formula; case; functional; remark; removal energy (at the easiest site found, with any ligands taken from the surface) [eV]
initially bare Au(111), after adsorbing 27.5 O per nm²; removal of one surface atom as Au(g), 0.87 nm² cell; RPBE//r2SCAN+rVV10; "not checked against measurements; a rebuilt layer, which a real surface needn't reach; an upper bound"; 2.93
fluorinated rutile GeO₂(110) with 5.6 terminal F/nm² and 5.6 bridging F/nm², plus 7.5 adsorbed HF/nm²; removal of one surface atom as GeF4(g), 1.07 nm² cell; r2SCAN+rVV10; "not checked against measurements; a rebuilt layer, which a real surface needn't reach; an upper bound; sensitive to the slab's thickness"; 0.88
initially clean Si(111)-(2×2) adatom–rest-atom surface after adsorption of 5.2 Cl atoms per nm²; removal of one surface atom as SiCl(g), 1.53 nm² cell; HSE06//r2SCAN+rVV10; "not checked against measurements; a rebuilt layer, which a real surface needn't reach; an upper bound"; 3.74
initially bare α-MoO3(010), after adsorbing 10.8 HBr per nm²; removal of one surface atom as H2O(g), 1.29 nm² cell; RPBE//r2SCAN+rVV10; "not checked against measurements; a rebuilt layer, which a real surface needn't reach; an upper bound; the slab may be too thin"; 0.14
4H-SiC(0001̄) with one H per top C atom, after an uptake of 4.1 HF nm⁻²; removal of one surface atom as SiF3(g), 0.98 nm² cell; RPBE//r2SCAN+rVV10; "not checked against measurements; a rebuilt layer, which a real surface needn't reach; an upper bound; on the hexagonally stacked one of this polytype's two terraces"; 3.16
GaAs (110) surface, bare before adsorption, with 22.2 × 10¹⁴ F atoms/cm² adsorbed; removal of one surface atom as AsF3(g), 1.35 nm² cell; HSE06//r2SCAN+rVV10; "not checked against measurements; a rebuilt layer, which a real surface needn't reach; an upper bound"; 1.44
initially bare monoclinic WO3(001), after replacing 1.8 O per nm² by 2 Br each; removal of one surface atom as WO2Br2(g), 1.08 nm² cell; HSE06//r2SCAN+rVV10; "not checked against measurements; an upper bound"; 2.05
initially bare TiN(100), after adsorbing 5.6 I per nm²; removal of one surface atom as TiI(g), 0.71 nm² cell; rev-vdW-DF2//r2SCAN+rVV10; "not checked against measurements; an upper bound"; 8.26
previously adsorbate-free (110) face of rutile-structure SnO₂ in which 2 fluorine atoms take the place of each of 4.7 oxygen atoms per nm²; removal of one surface atom as SnF4(g), 1.29 nm² cell; RPBE//r2SCAN+rVV10; "not checked against measurements; an upper bound; sensitive to the slab's thickness"; 3.71
initially bare Ge(100), with buckled dimers (p(2×2)), after adsorbing 6.3 HCl per nm²; removal of one surface atom as GeCl4(g), 1.28 nm² cell; r2SCAN+rVV10; "not checked against measurements; a rebuilt layer, which a real surface needn't reach; an upper bound"; 3.63
fluorinated anatase TiO2(101), with 5.2 terminal F and 5.2 bridging F per nm², after adsorbing 1.7 HF per nm²; removal of one surface atom as H2O(g), 1.16 nm² cell; rev-vdW-DF2//r2SCAN+rVV10; "not checked against measurements; a rebuilt layer, which a real surface needn't reach; an upper bound"; 0.80
hydroxylated monoclinic ZrO₂ (001) surface with 7.5 bridging OH/nm², after uptake of 0.9 HCl/nm²; removal of one surface atom as H2O(g), 1.07 nm² cell; HSE06//r2SCAN+rVV10; "not checked against measurements; an upper bound"; 1.50